Simulation summary

Experimentally, Mo (Im-3m) has a bulk modulus of 259.77 GPa (cubic, 298 K). Calculations on bcc Mo with PBEsol yield a K_0 of 277 GPa.